Mg4GaPb (R-3m) by BEEF-vdW (remark: doubtful: it includes the strain energy of another functional's geometry) → energy per atom referenced to the P4/mmm atomic arrangement -1.145 meV/atom
AgGa6Sn (Cmmm), Cmmm configuration by BEEF-vdW (remark: doubtful: it includes the strain energy of another functional's geometry) → energy per atom referenced to the P4/mmm atomic arrangement 1.297 meV/atom